DFT results

According to r2SCAN+D4+SOC, Cs$_3$RbAg$_2$P$_2$ (Pm) has a computed E$_{gap}$ of 1.22 eV.

At the DFT (LDA) level, ZnTl$_2$SnSb$_4$ (I$\bar{4}$2m) shows a lowest q = 0 optical phonon frequency ν$_{opt}$ (minus sign if imaginary) of 30.39 1/cm.

According to DFT-PBEsol, LaFeF$_6$ (Fm$\bar{3}$m) has a compression modulus of 80 GPa.

At the r2SCAN-L level, MgNbCo$_2$ (P4/mmm) (remark: doubtful) shows an average Fermi velocity of 3.474 10⁵ m/s.

At the BLYP level, ScCo$_2$BSi (Fmm2) shows a mean density of states in a window of roughly ±0.4 eV centred on E$_F$ of 0.523 states/eV per atom.

According to DFT-PBEsol, MgCo$_5$ (P$\bar{6}$2m) (constrained to the MgRh$_5$ lattice) has a mean density of states in a window of roughly ±0.2 eV centred on E$_F$ of 1.448 states/eV per atom and a spin polarization around the Fermi energy of -78.52 %.

At the HSEsol level, ordered Hf$_{0.2}$Zr$_{0.8}$ (I4/m) (remark: without LO-TO splitting) shows an ω$_{max}$(Γ) of 154 1/cm.

According to r2SCAN+D4, CdIn$_2$SiO$_6$ (R3) has a computed E$_{gap}$ of 2.07 eV.

According to DFT (LDA), Ga$_2$AlSb$_2$As (Imm2) (remark: doubtful: it includes the strain energy of another functional's geometry) has an E$_{form}$ of -0.21 eV/atom.

According to DFT-r2SCAN, ordered Sn$_{0.5}$Ge$_{0.5}$S$_2$ (P$\bar{4}$2c) (constrained to the SnGeSe$_4$ lattice) has a computed E$_g$^dir of 1.516 eV.

According to DFT-PBEsol, AgGaGeO4 (I-4) has a lowest q = 0 optical phonon frequency ν$_{opt}$ (minus sign if imaginary) of 60.51 1/cm, an orientationally averaged electronic relative permittivity ε$_r$,∞ of 3.837 and an orientationally averaged refractive index in the long-wavelength limit of 1.959.

At the DFT (LDA) level, L21 ZrPd$_2$Sn shows a volume of 17.2 Å³ per atom.

At the LDA (VWN) level, Ti$_4$IrRh (P4/mmm) shows a mean density of states in a window of roughly ±0.2 eV centred on E$_F$ of 0.444 states/eV per atom.

At the PET-MAD-S 1.6+D3(BJ) (machine-learned potential) level, YZnPO (R$\bar{3}$m) (+2.25% [1$\bar{1}$00]/[11$\bar{2}$0] shear strain) (remark: without LO-TO splitting) shows an ω$_{max}$(Γ) of 465 1/cm.

At the DFT-PBEsol level, TiV$_2$O$_4$ (Imma) shows a G$_H$ of 38.61 GPa, a Young's modulus (Voigt–Reuss–Hill average) of 108.5 GPa, a largest on-site spin moment of 1.827 μB, a Hill-averaged Poisson ratio of 0.406, a v$_L$ (polycrystal) of 7.079 km s⁻¹ and a shear sound speed (polycrystalline) of 2.821 km s⁻¹.

At the DFT-PBEsol level, BaAlGaB$_2$O$_7$ (R3) (+2.4% strain applied along the [11$\bar{2}$0] axis) (remark: without LO-TO splitting) shows an ω$_{max}$(Γ) of 1279 1/cm.